Simulation summary

Q: What does HISS give for cerium replacing lutetium (CeLu) in M'-LuTaO<sub>4</sub> (1-in-4 replacement)?
A: The theoretical highest occupied to lowest unoccupied eigenvalue gap is 3.837 eV, the total spin moment per cell is 1 μ_B and the largest atomic spin magnetic moment is 0.931 μ_B.

Q: What does DFT (PBEsol) give for a neutral vacant antimony site (VSb) in CsKCd<sub>2</sub>Sb<sub>2</sub> (No. 164) (24-atom supercell)?
A: The theoretical highest occupied to lowest unoccupied eigenvalue gap is 0.000 eV.